First-principles data

| Formula | Functional | Remark | Result |
|---|---|---|---|
| amorphous Ta58Bi19Ti16Hf7 oxide | r²SCAN+rVV10 | a learned potential made the glass | mass density (ρ) 7.623 g/cc; E 89.5 GPa; avg. CN of cations 5.82; avg. bond length 2.050 angstrom; formation energy per atom -2.87 eV/atom |
| amorphous aluminum silicon lanthanum oxide (Si/(Al+Si+La) = 0.3, La/(Al+Si+La) = 0.2) | a learned potential | - | mass density (ρ) 3.542 g/cc; atomic density (N) 74.25 atoms/nm³; cation coordination number (average) 4.805 |
| amorphous Te-As-Ge-Ga (25 at.% As, 11 at.% Ge and 5 at.% Ga, balance Te) | r²SCAN+rVV10 | a learned potential made the glass | mass density (ρ) 5.331 g/cc; E 21.4 GPa; mean coordination 2.68; avg. bond length 2.644 angstrom; formation energy per atom 0.0422 eV/atom |
| amorphous Sb32As13Te55 | r²SCAN with HSE06's shift | a learned potential made the glass; this method failed a lab check: Tauc gap, between like materials | theoretical Tauc band gap 0.669 eV |
| amorphous Si46S54 | r²SCAN with HSE06's shift | a learned potential made the glass; this method failed a lab check: Tauc gap, between like materials | theoretical Tauc band gap 2.50 eV |
| amorphous Zr56La34Ti10 oxide | r²SCAN with HSE06's shift | a learned potential made the glass | theoretical Tauc band gap 4.89 eV; refractive index at 633 nm 2.138 |
| amorphous AlZrHfYON (24.9 at.% Al, 11 at.% Zr, 4.2 at.% Hf, 2.1 at.% Y, 31.2 at.% O and 26.6 at.% N) | r²SCAN | a learned potential made the glass | DC dielectric constant 17.4 |
| amorphous Si0.375C0.458N0.167:H (28 at.% H, 2.450 g/cm3) | r²SCAN with HSE06's shift | a learned potential made the glass; this method failed a lab check: refractive index | refractive index at 633 nm 2.336 |